Computed values

Formula	Space group	System	Functional	Remark	Result
vacuum-separated HfO2 (111) slab containing 2 cation layers and constructed from the monoclinic structure (space group P21/c)	-	in-plane cell optimized, areas taken as A0 (as cut), no surface passivation	r2SCAN+rVV10	not checked against measurements; the film left that phase as it relaxed, and what it became depends on the search	layer-averaged cation Bader charge (cation layer 1 from the surface, mean of top and bottom) 2.66 e
the reaction Ru(dmpd)2(g) + 3 H2(g) → Ru(s) + 7 C2H4(g)	-	dmpd: 2,4-dimethylpentadienyl	CCSD(T) with measured sublimation enthalpies	-	heat of reaction at 298 K (ΔH) 2.30 eV
gas-phase dissociative ionization e⁻ + Mo(CO)2(CNMe) → Mo(CO)2⁺ + CNMe + 2 e⁻	-	CNMe: methyl isocyanide	B2GP-PLYP-D3(BJ)//ωB97X-D3(BJ)	not checked against measurements	thermochemical threshold at 0 K 9.88 eV
Si2Ti	Fddd, orthorhombic	molybdenum replacing silicon (MoSi)	r2SCAN	-	q_Bader(Mo) -0.15 e; local magnetic moment on Mo 0.0 μB; defect relaxation volume 5.5 Å³; closest Mo-Ti contact 2.56 angstrom; closest Mo-Si contact 2.61 angstrom
aqueous-phase breaking of the Si-H bond of SiH3-H by the F⁻ ion	-	with 3 extra explicit water molecules and 1 M etchant, via an associative route	r2SCAN-D4/SMD//B3LYP-D4	this method missed its lab check	Gibbs free energy barrier at 25 °C (largest rise from the reactants or any preceding minimum) 90.8 kJ mol⁻¹; log10(k_Eyring/s⁻¹) per bond at 25 °C with 1 mol/L etchant -3.1
unsupported (001) thin film of I41/amd anatase TiO2 with a thickness of 6 metal-atom layers	-	biaxial strain ε = +2%, bare surfaces	one-shot HSE06 on r2SCAN+rVV10 orbitals and geometries	this method missed its lab check; the k-mesh can miss a band edge	ionisation energy from the bulk band edge (mean of both faces) 7.76 eV
amorphous SiO2 with 4.1×10¹⁴ OH/cm²	-	reaction O-[C4H12NSi]* + MoCp2H2 → O-MoH(C5H5)2* + [C4H12NSi]H (MoCp2H2 = bis(cyclopentadienyl)dihydridomolybdenum) at a full inhibitor layer of bis(dimethylamino)dimethylsilane (bound by SiMe2(NMe2)2 + H* → SiC4H12N* + C2H7N; 2.1 per nm²), less one molecule per cell,, 1.45 nm² periodic slab, gas held at 10 Pa	transition-state theory on ωB97M-V//r2SCAN+rVV10	not checked against measurements; an unconfirmed saddle; one patch of a glass that a learned potential made; the reference layer relaxed to a lower form; the slab has a lower form; with estimated vibrations	log10 of the net rate per site in s⁻¹ at 150 °C, for this reaction in the absence of competing ones -27.8; log10 of the net rate per site in s⁻¹ at 250 °C, for this reaction in the absence of competing ones -22.5; log10 of the net rate per site in s⁻¹ at 350 °C, for this reaction in the absence of competing ones -19.0
atomic Cl surface species on the Si-terminated (111) face of CoSi2	-	-	detailed balance with unit sticking on r2SCAN+rVV10//rev-vdW-DF2	the same calculation in rev-vdW-DF2 missed its lab check on binding energies	log10 of the desorption rate constant in s⁻¹ at 200 °C -21.1; log10 of the desorption rate constant in s⁻¹ at 300 °C -14.9; log10 of the desorption rate constant in s⁻¹ at 400 °C -10.6
MoH2 adsorbed on Mo(321)	-	-	rev-vdW-DF2	-	shortest Mo(adsorbate)–Mo(surface) bond length 2.37 angstrom; shortest interfacial H–Mo bond, adsorbate H to surface Mo 1.97 angstrom; longest molybdenum-hydrogen bond length in the adsorbate 1.98 angstrom
polar o-phase (Pca21) HfO2 (111) layer between two grounded Al (111) contacts	-	single-domain slab with 6 cation planes, fcc aluminum strained to fit it, atomically abrupt interfaces, polarization measured from the cubic fluorite structure	r2SCAN+rVV10	not checked against measurements	lowest eigenvalue of the in-plane strain tensor of the electrode matched to the film (tension positive) -4.7 %; higher principal misfit strain in the electrode fitted to the film (+ tensile, − compressive) -2.1 %
isolated neutral Ge–Se diatomic system	-	pair potential normalized to the Coulomb repulsion of the bare nuclei, lowest electronic state obtained	scalar-relativistic r2SCAN	not checked against measurements	screening function at an interatomic distance of 1.2 Å 0.00346; screening function at an interatomic distance of 1.3 Å 0.00228; screening function at an interatomic distance of 1.4 Å 0.00140; screening function at an interatomic distance of 1.5 Å 0.000742; screening function at an interatomic distance of 1.6 Å 0.000254; screening function at an interatomic distance of 1.8 Å -0.000352
bare Ir(111)	-	butanethiol adsorbed, 1.02 nm² cell	optB88-vdW//r2SCAN+rVV10	not checked against measurements	ΔE_ads for the molecularly adsorbed state (negative = stable) -1.69 eV
vacuum-separated Hf0.5Zr0.5O2 (001) slab containing 6 cation layers and constructed from the monoclinic structure (space group P21/c)	-	Hf and Zr ordered on alternate planes, each surface having 1 × (2 N in place of 3 O) per 27 Å²	HSE06 on r2SCAN+rVV10 geometries	not checked against measurements; the k-mesh can miss a band edge	electron affinity from the bulk band edge for the surface with the higher vacuum level 3.35 eV; electron affinity measured from the bulk EC to the lower of the two surface vacuum levels 3.25 eV
amorphous In-Zn mixed oxide with a molar In-to-Zn ratio of 1:2	-	Zn atom (neighbours O at 1.97, 1.98, 2.03 and 2.11 Å; nearest metal Zn at 2.90 Å; 3.22 Å from the defect) at interstitial H (charge 0; as H on metal; nearest metals Zn at 1.8 Å, Zn at 1.8 Å, In at 3.0 Å, In at 3.1 Å and Zn at 3.2 Å)	HSE06 on r2SCAN geometries	a learned potential made the glass; the structure isn't a minimum in HSE06; the isotropic part lacks core polarization; this form is never the stable one in HSE06	⁶⁷Zn isotropic hyperfine parameter A_iso -6.1 MHz; ⁶⁷Zn hyperfine coupling Axx (smallest-magnitude principal value) -5.7 MHz; principal ⁶⁷Zn hyperfine coupling constant of intermediate magnitude -6.1 MHz; ⁶⁷Zn hyperfine principal value (largest in magnitude) -6.5 MHz
Si in place of one Mo atom 5.0 Å below the Si-terminated tetragonal MoSi2(112) surface	-	-	rev-vdW-DF2	this method missed its lab check on pure metals	formation energy of substitutional Si on the Mo site (referenced to the elemental solids) 4.03 eV
CuF⁻ + H dissociation channel of electron attachment to an isolated CuHF molecule	-	-	CCSD(T)//ωB97X-D3(BJ)	not checked against measurements	thermochemical threshold at 0 K 0.59 eV